Simulation summary

| Compound | Symmetry | System | Functional | Remark | Result |
|---|---|---|---|---|---|
| Al2TeSe | - | sheet | PBEsol+D3(BJ) | doubtful | VBM depth below vacuum 5.10 eV |
| In1 N4 Sc1 Y2 | No. 47 | - | DFT-LDA | - | average volume per atom 12.9 Å3/atom |
| Cd2 Mg1 S3 | No. 186 | - | r2SCAN meta-GGA | - | average volume per atom 24.5 Å3/atom |
| AlBAs2 | P-4m2 | - | DFT (PBEsol) | doubtful | static ε_r 12.8 |